Simulation summary

SnGeS<sub>2</sub>SeTe (P1)
functional: LDA
remark: doubtful: it includes the strain energy of another functional's geometry
alloy formation enthalpy from the Pm parent compounds Ge<sub>2</sub>S<sub>2</sub>SeTe and Sn<sub>2</sub>S<sub>2</sub>SeTe: 24.94 meV per atom

In<sub>2</sub>Al<sub>3</sub>P<sub>3</sub>Sb<sub>2</sub> (R3m), substitutional germanium impurity at the indium site (next to 1 P and 3 Sb), 1 out of 8
functional: r2SCAN
cell length a: 4.167 Å
cell parameter along the c axis: 51.35 Å
average of the 4 shortest interatomic distances from the doping site: 2.562 Å
volumetric strain based on volume per atom: -0.931 %

Zn2SnSe3S (Cm)
functional: PBEsol
volume: 24.0 Å³/atom

Ti<sub>5</sub>CrN<sub>6</sub> (010) (C2/m), 4.4 Å thick film
functional: PBEsol
remark: not the ground state
total magnetic moment per atom: 0.15 μB per atom

La<sub>2</sub>GeBr<sub>2</sub> (C2/m)
functional: PBEsol+D3
volume: 31.3 Å³/atom

Ca<sub>2</sub>Ru<sub>2</sub>O<sub>7</sub> (Imma), substitutional cobalt impurity at the ruthenium site (site 1 of 2), 1 out of 8
functional: PBEsol
remark: doubtful
total magnetic moment per cell: 2.437 μB

Sc<sub>3</sub>Pt<sub>3</sub>CuGe<sub>2</sub> (10-10) (P-62m), 5.7 Å thick film
functional: PET-MAD-S 1.6 (machine-learned potential)
surface energy γ: 1.93 J m-2

Co<sub>2</sub>Al<sub>3</sub> (10-11) (R-3m), 9.4 Å thick film
functional: r2SCAN+rVV10
work function Φ: 4.31 eV

Pb<sub>3</sub>S<sub>2</sub>Se (010) (P2<sub>1</sub>/m), 8.4 Å thick film
functional: LAK
ionisation energy: 4.76 eV

ZrNi3Zn2 (P-3m1)
functional: PBEsol
elastic stiffness c33: 222.3 GPa
elastic stiffness c44: 24.55 GPa
Poisson's ratio (Hill): 0.430
polycrystalline longitudinal elastic wave velocity v<sub>l</sub>: 4.777 km/s
polycrystalline shear wave velocity: 1.679 km/s
Debye temperature from elastic wave velocities: 241.9 K

Mg3In2SnO8 (Cm), neutral Mg vacancy (site 1 of 3), 28-atom cell
functional: r2SCAN
total magnetic moment per cell: 2 μB
max. atomic spin moment m<sub>s</sub>: 0.787 μB

K2Li3AgV2O8 (P-4)
functional: LAK
remark: doubtful: it includes the strain energy of another functional's geometry
alloy formation enthalpy from the I-42m parent compounds KAg<sub>2</sub>VO<sub>4</sub> and KLi<sub>2</sub>VO<sub>4</sub>: -1.308 meV per atom

Fr<sub>3</sub>RbCuAg<sub>3</sub> (Fmmm)
functional: r2SCAN
avg. distance from Cu to its 8 NNs: 3.816 Å

orthorhombic Ti<sub>3</sub>Sn (010), 10.4 Å thick film
functional: HSEsol
mean density of states in a window of roughly ±0.2 eV centred on E<sub>F</sub>: 0.869 states/eV per atom

Cs<sub>2</sub>RbOCl (Cmcm)
functional: r2SCAN
cell length a: 4.295 Å
b: 14.84 Å
cell parameter along the c axis: 10.60 Å

RbLiSnF<sub>6</sub> (P312), neutral vacant fluorine site, 27-atom supercell, elemental reference states
functional: HSE06
energy of formation: 4.80 eV